| formula | symmetry | method | result |
|---|---|---|---|
| Sc4GaS3 | I4/mmm | r2SCAN+rVV10 | surface energy γ of the lowest-energy face in its most stable termination 0.91 J/m²; work function of the most stable termination of the lowest-energy surface 3.50 eV |
| CoNi₂Bi₂S₂ | C2/m, no. 12 | DFT-r2SCAN | surface energy γ of the lowest-energy face in its most stable termination 0.22 J/m²; work function of the most stable termination of the lowest-energy surface 4.40 eV |
| FeAlGe | I4mm, no. 107 | DFT-r2SCAN | surface energy γ of the lowest-energy face in its most stable termination 0.96 J/m²; work function of the most stable termination of the lowest-energy surface 4.26 eV |
| ZrAsTe | Immm | r2SCAN+rVV10 | surface energy γ of the lowest-energy face in its most stable termination 0.54 J/m² |
| Sc₂Se | Pnma, no. 62 | DFT-r2SCAN | surface energy γ of the lowest-energy face in its most stable termination 0.79 J/m² |
| SrLa₂Cu₆ | P6/mmm, no. 191 | DFT (LDA) | surface energy γ of the lowest-energy face in its most stable termination 0.76 J/m²; work function of the most stable termination of the lowest-energy surface 2.69 eV |
| Hf3CuGa3 | C2/m | DFT-r2SCAN | surface energy γ of the lowest-energy face in its most stable termination 1.66 J/m² |
| ZrFeCo | Imma, no. 74 | DFT-r2SCAN | surface energy γ of the lowest-energy face in its most stable termination 2.22 J/m² |